Simulation summary

Cs₄PtAu₃ in P3̄m1 | r²SCAN+rVV10 | smallest eigenvalue of the plasma frequency tensor 1.32 eV | solar absorptance of a flat surface 67 % | localized surface plasmon resonance quality factor −ε_1/ε_2 at 1064 nm 1.34 | 1064 nm reflectivity 40 % | visible light transmission (VLT) at 10 nm film thickness 71 % | difference in reflectivity between polarization directions at a wavelength of 1064 nm 75 points
Cs₆CdC₄₈ in Cmmm, wavelength: 633, thickness: 10 | PBEsol | smallest eigenvalue of the plasma frequency tensor 1.31 eV | ratio of the two largest principal plasma energies (smaller/larger) 0.95 | transparency bandwidth above the lowest plasmon energy 0.51 eV | 633 nm reflectivity 46 % | localized surface plasmon resonance quality factor −ε_1/ε_2 at 633 nm 0.00 | CIELAB lightness 45
KSrNb₂O₆ in Fm3̄m | r2SCAN | smallest eigenvalue of the plasma frequency tensor 3.89 eV | solar absorptance of a flat surface 51 %
Rb₂AuTl in I4/mmm | r2SCAN | smallest eigenvalue of the plasma frequency tensor 1.94 eV | solar absorptance of a flat surface 61 % | localized surface plasmon resonance quality factor −ε_1/ε_2 at 633 nm 0.00 | 633 nm reflectivity 23 % | visible light transmission (VLT) at 10 nm film thickness 63 % | difference in reflectivity between polarization directions at a wavelength of 633 nm 26 points